Computed values

r2SCAN+rVV10 run on vacancy-compensated Hf-doped Al0.75Sc0.25N in the layered hexagonal phase, kept flat, with 6.25% Hf and 2.08% vacancies per cation site, epitaxially strained to the (0001) plane of the wurtzite phase at +2% biaxial strain, single Al32Sc12Hf3N48 SQS (remark: not checked against measurements) finished: energy relative to the wz film = 98.3 meV per formula unit